Computed values

According to HISS, O interstitial near the polar-face interfaces of SiO2 on 4H-SiC, model 3 (Si-face 4H-SiC(0001)/SiO2 interface 1, 4.6 Å on the 4H-SiC side, 1 C + 1 Si coordination for charge 0, 3 Si coordination for charge -2) (remark: one site in one model; one charge is only metastable; the same calculation in HSE06 missed its lab check) has an E_t − E_v (0/-1), 4H-SiC of 3.94 eV.
According to ωB97M-V//r²SCAN+rVV10 with a CCSD(T) cluster correction, the reaction N-Zr(NEtMe)3* + NH3 → N-Zr(NH2)(NEtMe)2* + HNEtMe (co-reactant's ligand exchange; following N-H* + Zr(NEtMe)4 → N-Zr(NEtMe)3* + HNEtMe; the grafted Zr is bonded to one NH and one NH2 of the surface) on β-Si3N4(0001) with 6.0 NH2 and 6.0 NH per nm² (1.50 nm² cell) (remark: r2SCAN+rVV10 missed its lab check on barriers) has a forward reaction barrier from the adsorbed state of 1.05 eV, a transition state energy with respect to the isolated reactants of 0.44 eV and a reverse activation energy from the adsorbed products of 0.38 eV.
According to HSE06 on r²SCAN geometries, N-site C at a c-type TSD in hexagonal aluminum nitride (space group #186) (b = [0001], u = [0001], lowest-energy core of those found, linear defect density 1/(10.0 Å)) (remark: not checked against measurements) has a most stable charge state at the dislocation core with the Fermi level at mid-gap of -1 e, a most stable charge state in the bulk with the Fermi level at mid-gap of -1 e, a (+2/+1) transition level above the bulk valence band maximum for the defect at the dislocation core of 2.09 eV, a (+1/-1) transition level above the bulk valence band maximum for the defect at the dislocation core of 2.76 eV, a +1/0 charge-state transition energy in the bulk crystal, away from the dislocation, referenced to the bulk valence band edge of 0.68 eV and a 0/-1 charge-state transition energy in the bulk crystal, away from the dislocation, referenced to the bulk valence band edge of 1.67 eV.
According to r2SCAN meta-GGA, the 12 O atoms (those within 4 Å of the defect) at an O vacancy (charge 0; the missing O was bonded to 4 In; nearest metals In at 1.8 Å, In at 2.1 Å, In at 2.3 Å, In at 2.7 Å and Ga at 3.7 Å) in amorphous In-Ga-O with In:Ga = 2:1 (remark: not checked against measurements; a learned potential made the glass) has an average defect-induced change in the initial-state O 1s binding energy of the same atoms of -0.05 eV.
At the DFT (PBEsol) level, diffusion of the O self-interstitial along the (011) twin boundary in monoclinic HfO2 (net charge -2 e) (remark: the same calculation in r2SCAN missed its lab check; no finite-size charge correction; the two grains differ in potential) shows a migration energy barrier in the [100] direction of 1.02 eV, an E_m (in-plane, ⊥ [100]) of 1.02 eV and an excess migration barrier over bulk for the easiest direction of 0.80 eV.
According to RPBE//rev-vdW-DF2, HCHO* → HCO* + H* on Ru(0001) precovered with 2.9 tmm nm⁻² (1.02 nm² cell, tmm: trimethylenemethane) (remark: any barrier to entering the layer is left out) has an E_a,app (from the gas-phase reactant) of 0.41 eV.
At the PBE0-D3(BJ)/SMD//B3LYP-D4 level, the aqueous Si-H bond oxidation of an edge Si(OH)-H on a Si₁₀ cluster model of H-terminated Si(100), by H2O2 (with HCl) (3 extra waters included explicitly, relative to the preassociated etchant at 1 M, multistep oxidation path) (remark: this method missed its lab check; in ωB97M-V/SMD it lies below a neighboring minimum, so is no barrier from that side) shows a relative free energy of the second transition structure (H transfer) at 25 °C, with the sum of the isolated reactants set to zero of 47.4 kJ mol⁻¹.
At the r²SCAN+rVV10//rev-vdW-DF2 level, CH2OH(ads) on Ni2Al3(10-11) with Al termination (remark: the same calculation in rev-vdW-DF2 missed its lab check) shows a ΔE_f (vs. CH4(g), H2O(g), H2(g)) of 0.15 eV.